DFT results

Ba3UZrS6 [R-3c] by r2SCAN+rVV10 -> Zr quadrupolar coupling magnitude 38.6 MHz, highest zero-field quadrupole resonance frequency of the Zr nuclei 11.6 MHz, electric field gradient (EFG) Vzz at sulfur nuclei -1.22 ×10²¹ V/m², S quadrupolar asymmetry parameter ηQ 0.71, S quadrupolar coupling magnitude 2.05 MHz, highest zero-field quadrupole resonance frequency of the S nuclei 1.11 MHz
monoclinic CsLaSiSe4 [P21, #4] by r2SCAN+rVV10 -> La quadrupolar coupling magnitude 34.8 MHz, highest zero-field quadrupole resonance frequency of the La nuclei 7.25 MHz, electric field gradient (EFG) Vzz at silicon nuclei -0.98 ×10²¹ V/m², Si quadrupolar asymmetry parameter ηQ 0.39